When AlN (space group Fm-3m) (ε_[110] = -1%, uniaxial) is calculated with r2SCAN, the hole mass (harmonic mean over directions) is 0.590 m_e, the energy relative to the unstrained cell is 1.636 meV/atom and the uniaxial stress, positive in tension is -6.130 GPa. When SnI3Br (space group Pmn2_1) is calculated with r2SCAN+D3(BJ) (remark: doubtful), the hole mass (harmonic mean over directions) is 1.283 m_e. We ran HSE06+D3 on C5FeO5 (space group C2/c) (at 4 GPa) (remark: doubtful) and found that its hole mass (harmonic mean over directions) is 4.931 m_e. When CsK2AsO4 (space group I-42m) is calculated with rSCAN (remark: doubtful), the hole mass (harmonic mean over directions) is 3.841 m_e. We ran rVV10 on CH3SiNO (space group Pnma) (same cell size and shape as CH3GeNO) (remark: doubtful) and found that its hole mass (harmonic mean over directions) is 3.113 m_e. We ran MGGAC on Rb2PdH6 (space group Fm-3m) (under biaxial strain of -1% in the (001) plane) (remark: doubtful) and found that its hole mass (harmonic mean over directions) is 3.959 m_e. We ran TPSS on CsCl3 (space group R-3m) (remark: doubtful) and found that its hole mass (harmonic mean over directions) is 2.440 m_e. When Ba2Al2O5 (space group P4/mmm) is calculated with PBEsol (remark: doubtful), the hole mass (harmonic mean over directions) is 0.992 m_e.